crystal  symmetry  case  method  result
Ti2Pd9Bi  P4/mmm  -  r2SCAN  net magnetic moment μ 0.00 μB/atom
HgIn2Se4  I-4  neutral Se vacancy  r2SCAN+rVV10  net moment change per monovacancy (ΔM_vac) 0.00 μB